compound  symmetry  case  functional  remark  result
H adsorbed on free-standing single-layer BiOCl  -  -  r2SCAN+rVV10  the same atoms are lower as another defect; not checked against measurements  binding energy of the free neutral atom to the sheet (positive if bound) 0.13 eV
α-quartz silica  P3₂21  S-Sn pair (S_O–Sn_Si), spin-polarized, total moment 0 μB at charge state +2 and 1 μB at charge state +1, not the lowest-energy structure but a metastable one at charge state +2  HISS  it has rearranged away from the named sites; one charge is never the lowest (negative U); a lower electronic state was found; such values missed their lab check  vertical PL energy, conduction band electron captured by the defect at q = +2 4.02 eV; vertical optical ionization energy, hole to the valence band, initial charge state +2 4.95 eV
Ba,Ta-codoped polar orthorhombic HfO₂ (Pca2₁) with 6.25% Ba and 12.5% Ta on the cation sites  -  unstressed, disorder represented by a single Hf₂₆Ta₄Ba₂O₆₄ quasirandom cell  r2SCAN+rVV10  -  ECN of O 3.2; average length of bonds to O 2.119 Å
clean copper (110) surface  -  ordered monolayer of the carboxylic acid C5H10O2 (R-COOH → RCOO* + ½ H2, R = butyl), Γ = 5.58 molecules nm⁻², 1/cell  r2SCAN+rVV10 on rev-vdW-DF2 geometries  this kind of calculation missed its lab check; such changes were mostly too negative; a thicker slab binds a little more weakly  work function shift ΔΦ on coating -0.11 eV
initially bare ZrN(100), after adsorbing 19.1 Cl per nm²  -  0.84 nm² cell  r2SCAN+rVV10  a rebuilt layer, which a real surface needn't reach; its electronic state is in doubt; the slab may be too thin  number of back bonds broken in the simulation cell 32
amorphous 2:1:3 indium-gallium-zinc oxide  -  O atom (of a hydroxyl; neighbours Ga at 1.89 Å (which has 5 O), Zn at 1.95 Å (4 O); H at 0.985 Å; 0.99 Å from the defect) at interstitial H (charge -1; as a hydroxyl; nearest metals Zn at 2.4 Å, Zn at 2.5 Å, Ga at 2.5 Å, In at 2.8 Å and Ga at 3.0 Å)  r²SCAN  not checked against measurements; a learned potential made the glass; metals trap two of the electrons, and in HSE06 such forms are almost never as stable as charge +1; includes a lasting rearrangement of the glass; without the cell's charged background, about 0.2 eV higher per unit of positive charge; with the core hole its sign may differ  O 1s binding energy shift without final-state effects, relative to the O average in the defect-free film 0.29 eV; initial-state O 1s core-level shift (CLS) from the same atom's binding energy in the pristine structure 0.23 eV
CH₃NC(CH₃)(O)NCH₃_ads → Me-amd_ads + O_ads on the (0001) face of Co  -  Me-amd: N,N'-dimethylacetamidinate  optB88-vdW//rev-vdW-DF2  the same calculation in rev-vdW-DF2 missed its lab check  activation energy from the adsorbed reactant 0.16 eV
a Si vacancy near the interface of Si4O5N2 on Si(001)  -  2.1 Å into the Si from interface 1, at a site bonded to 4 Si  HSE  one site in one model; a nearby site is lower; a lower state of another sort isn't counted; a broken-symmetry spin state; this method missed its lab check  vertical charge transition level above the Si VBM (charge 0 → -1) 1.11 eV; lattice relaxation energy following the vertical 0 → -1 transition 0.31 eV; vertical charge transition level above the Si VBM (charge -1 → 0) 0.52 eV; lattice relaxation energy following the vertical -1 → 0 transition 0.28 eV; configuration-coordinate difference ΔQ between the 0 and -1 charge states 2.4 amu^½ Å
cobalt disilicide (CoSi₂)  Fm-3m  one excess In atom, occupying a Si site after displacing its Si atom  RPBE + defect scattering theory  not checked against measurements; less reliable, as a host atom has left its site  Δρ_0/c in the dilute limit 17.8 μΩ cm per at.%
ordered GeSe₀.₂₅S₀.₇₅  P-1  P interstitial, ordered phase of the alloy  r2SCAN+rVV10 with HSE06 band edges  a lower state may be missing; a charge may not be stable  transition level (+3/+1) above E_v 0.12 eV; transition level (+3/+1) below E_c 1.50 eV
elementary reaction MoBr₄* → MoBr₃* + Br* on Si-terminated MoSi₂(112) (tetragonal phase) at a preadsorbed Si coverage of 16.9 nm⁻²  -  supercell area of 1.24 nm²  rev-vdW-DF2  the layer has a lower arrangement that the search missed; the saddle has no imaginary mode on a rigid slab; the surface itself rearranges; counts from the reactant's rearranged layer  breaking Mo-Br bond distance at the TS 3.50 Å; net Bader charge of the adsorbate at the transition state -1.28 e; E_ZPE(TS) − E_ZPE(IS) -0.01 eV
gallium nitride (GaN)  P6₃mc  Ga vacancy at the perfect screw dislocation in the basal plane, Burgers vector 1/3⟨11-20⟩, line along ⟨11-20⟩, core structure: shuffle set, in the middle of a six-membered ring, one defect per 12.7 Å of line  r²SCAN  this method missed its lab check in Si; the core shifts or is rebuilt, so it depends on the defects' spacing  binding energy to the dislocation (positive = attractive) at a Fermi level 0.16 eV above the VBM 4.33 eV; binding energy to the dislocation (positive = attractive) at a Fermi level 2.15 eV above the VBM 2.05 eV
Si vacancy near the Si₃N₄/Si(111) interface  -  3.7 Å into the Si from interface 1, Si coordination 4  HSE  one site in one model; the defect moves or rebonds away from this site; this method missed its lab check  isotropic 29Si hyperfine parameter at the most spin-polarized atom in charge state +1 -296.1 MHz
clean GaSb(110) surface  -  reaction NH2N(CH3)2(g) → NH2* + N(CH3)2* (dissociative adsorption; NH2 goes to the Sb atom and N(CH3)2 to the Ga atom) at two bonded surface atoms (bare Ga and bare Sb), 1.58 nm² supercell  transition-state theory on HSE06-D3(BJ)//r2SCAN+rVV10  r2SCAN+rVV10 missed its lab check on barriers; its electronic state is in doubt  log₁₀ of the rate of crossing the barrier from the gas, per free site, in s⁻¹, at p = 1 Torr and T = 400 °C -2.7; log₁₀ of the rate of crossing the barrier from the gas, per free site, in s⁻¹, at p = 1 Torr and T = 550 °C -2.0; log₁₀ of the rate of crossing the barrier from the gas, per free site, in s⁻¹, at p = 1 Torr and T = 700 °C -1.4; log10 of the rate coefficient in s⁻¹ for crossing the barrier out of the adsorbed state at 400 °C -0.1; log10 of the rate coefficient in s⁻¹ for crossing the barrier out of the adsorbed state at 550 °C 2.4; log10 of the rate coefficient in s⁻¹ for crossing the barrier out of the adsorbed state at 700 °C 4.1
rutile TiO2  P42/mnm  Pt on Ti's site, charge 0, atom: Ti with 6 O at 1.93 to 1.98 Å, 3.6 Å from the defect  HSE06 ΔSCF on r2SCAN geometries  such values missed their lab check, which had only other elements  E_B(Ti 2p) − E_B(Ti 2p, perfect crystal) -0.09 eV
single V atom on freestanding monolayer 1H-WSe₂ with one W and its six coordinating Se atoms removed  -  -  r2SCAN+rVV10  not checked against measurements; the empty opening is metastable; leaving the opening costs more  penetration barrier through the sheet from the landing site 0.98 eV
O vacancy with added NH near the a-HfO₂/a-In₂O₃ interface  -  a-In₂O₃ side of interface 1, d = 2.4 Å  HSE  one site in one model; a lower structure may be missing; the passivant doesn't stay bonded at the defect; the defect moves or rebonds away from this site; includes a wider rearrangement of the stack; not checked against measurements  NH binding energy referenced to the free radical (E_F at the valence band edge E_V of amorphous In₂O₃, positive if favorable) 7.36 eV; binding energy with respect to the gas-phase NH radical (positive when bound) for a Fermi level in the middle of the amorphous In₂O₃ band gap 3.28 eV
SiGe (space group F-43m) doped with 7.3×10²⁰ cm⁻³ Se occupying 3.12% of the Si sublattice  -  neutral dopants periodically arranged in the ordered alloy, cell fixed to the undoped r2SCAN one, site point group -43m, spin-orbit interaction omitted  TASK on r2SCAN geometries  not checked against measurements; its carriers are neither clearly free nor bound; the conduction band edge is ill-defined  doping-induced shift of the lowest level of the split conduction band edge -0.351 eV; unfolded spectral weight of the lowest component of the split conduction band minimum 33 %; change in energy on doping of the second-lowest level arising from the conduction band edge splitting -0.025 eV; spectral weight of the second-lowest level of the split conduction band edge 32 %; doping-induced shift of the third-lowest sublevel of the split conduction band edge 0.170 eV; spectral weight of the third-lowest level of the split bottom of the conduction band 32 %
Ta  Im-3m  Nb migration by the vacancy mechanism, path: the lowest for long-range travel, on Ta's site, paired with a vacancy of Ta  GGA-PBEsol  a rival form or path lies close; this method missed its lab check  diffusion barrier at -1.5% volume change under isotropic (hydrostatic) strain 0.732 eV; diffusion barrier at +1.5% volume change under isotropic (hydrostatic) strain 0.712 eV; lowest migration barrier over all orientations under -2% biaxial strain in the (110) plane 0.640 eV; lowest migration barrier over all orientations under +2% biaxial strain in the (110) plane 0.579 eV; E_m under [100] uniaxial stress at -1% strain (most favourable orientation) 0.725 eV; E_m under [100] uniaxial stress at +1% strain (most favourable orientation) 0.720 eV
amorphous Ga-Zn oxide (Ga:Zn = 1:2)  -  O atom (bonded to 1 Ga and 3 Zn; 3.29 Å from the defect) at interstitial H (charge +1; as a hydroxyl; nearest metals Zn at 2.5 Å, Zn at 2.5 Å, Zn at 2.5 Å, Zn at 2.8 Å and Zn at 2.8 Å)  LAK on r2SCAN geometries  such values missed their lab check; a learned potential made the glass; the sign means little, as η is near 1  ¹⁷O quadrupolar coupling constant C_Q -3.34 MHz
ordered Mg₀.₅Zn₀.₅Se  P-4m2  Mn at the Mg position, ordered alloy, at the chemical-potential limit that minimizes the defect formation energy, μ_Mn = -1.79 eV and μ_Mg = -2.75 eV referenced to the elements  r2SCAN+rVV10 with HSE06 band edges  the defect may not keep this charge in a larger cell; an unsure finite-size correction; not checked against measurements  formation energy in the +3 charge state with the Fermi level at the valence band maximum 0.53 eV
O vacancy plus N close to the interface between monoclinic-phase HfO₂(001) and amorphous SiO₂  -  at a depth of 1.5 Å in monoclinic HfO₂ from interface 1  r²SCAN  one site in one model; a metastable level in HSE06; includes a wider rearrangement of the stack; the same calculation in HSE06 missed its lab check  +2/+1 transition energy with respect to the valence-band top of monoclinic HfO₂ 1.60 eV; +1/0 transition energy with respect to the valence-band top of monoclinic HfO₂ 0.77 eV
ruthenium (0001) bearing a complete H adlayer in the fcc positions  -  C atom (in a molecule with no bond to the surface; bonded to 3 H and C; one of 2 alike) of intact adsorbed SiMe3(NEt2), adsorption density 0.99 nm⁻²  RPBE ΔSCF on r2SCAN+rVV10 geometries  not checked against measurements; at best metastable, as a reacted form is lower  core-level C 1s binding-energy shift (relative to C bonded to 3 H and C in gaseous SiMe3(NEt2), after adding the adsorbate-free surface's work function) -1.12 eV
In₂O₃(111) (bixbyite, hydroxylated, 3.4 bridging OH/nm²)  -  band of the bend of OH bonded to Hf and In (mixed with the Hf-O stretch of OH bonded to Hf and In; the lower in wavenumber of 2 such; one mode per cell) at the reacting site after the step O-H* + HfCl4 → O-HfCl3* + HCl, 1.8 nm² surface cell  r2SCAN+rVV10  not checked against measurements; the product may have lower forms  IR intensity per cell with the field normal to the surface 0.1 km/mol
gaseous AlMe(NH3)  -  name: ammine(methyl)aluminium  binary-encounter-Bethe (BEB) theory on Hartree-Fock orbitals with an ωB97M-V threshold  this method missed its lab check  maximum total ionisation cross section by electron impact 10.7 Å²
gaseous Ir(PF3)4  -  name: tetrakis(trifluorophosphine)iridium  G0W0@ωB97X-D3(BJ)//ωB97X-D3(BJ)  not checked against measurements  IE of occupied level 19, numbered from the top with degenerate levels merged 19.7 eV; IE of occupied level 20, numbered from the top with degenerate levels merged 22.8 eV; IE of occupied level 21, numbered from the top with degenerate levels merged 23.0 eV; IE of occupied level 22, numbered from the top with degenerate levels merged 38.5 eV; IE of occupied level 23, numbered from the top with degenerate levels merged 40.1 eV
silicon-I  -  substitutional Y dopant, defect charge +1, Y relaxes away from the ideal site  HSE06 (partly with r2SCAN force constants) + T-matrix  not checked against measurements; rough, as its electronic state depends on the k-points  lowest-lying phonon scattering resonance frequency, phase-shift derived, sharp or broad 1.9 THz
Ag_4 cluster on a 1T-SnS₂ monolayer  -  lowest-energy geometry found, no chemical reaction with the support  HSE06+D3(BJ)//r2SCAN+rVV10  the same calculation in r2SCAN+rVV10 missed its lab check  energy gain per atom on clustering of isolated adatoms (positive if clustering is favorable) 0.29 eV; energy released per atom on forming the adsorbed cluster from free gas-phase atoms (positive if exothermic) 1.86 eV; energy cost of dividing into two surface-bound clusters with 2 and 2 atoms 1.67 eV
wurtzite GaN with 8.33% In on the cation sublattice  -  (0001)-oriented film at -2% biaxial strain, single Ga₄₄In₄N₄₈ special quasirandom structure, lowest unconstrained polarization-switching path found for 48 formula units  r2SCAN+rVV10  -  transition-state volume per cation 23.11 Å³; c/a ratio in the transition-state geometry 1.719; calculated band gap (at the transition state) 2.09 eV
reaction TiCl₄(g) + 3/2 NH₃(g) → TiN(cr) + 1/4 NHNH(g) + 4 HCl(g)  -  -  r2SCAN+rVV10//rev-vdW-DF2  this method missed its lab check, putting depositions too far uphill  reaction energy from total electronic energies 2.87 eV; Gibbs free energy of reaction at 200 °C and 1 bar partial pressure of each gas 1.53 eV; Gibbs free energy of reaction at 300 °C and 1 bar partial pressure of each gas 1.33 eV; Gibbs free energy of reaction at 400 °C and 1 bar partial pressure of each gas 1.13 eV
Ga₂O₃ (amorphous)  -  Ga atom (bonded to 4 O at 1.77 to 1.95 Å), defect-free, melt-quenched sample 7  r2SCAN with semicore states  such values missed their lab check; a learned potential made the glass; the sign means little, as η is near 1  quadrupole interaction constant C_Q of the ⁷¹Ga nucleus 25.6 MHz
zinc blende GaN with Li on 2.08% of the cation sites and Si on 4.17% of the cation sites  -  stress-free, one quasi-random Ga45Si2LiN48 cell  DFT-LDA  not checked against measurements  lattice constant a 4.444 Å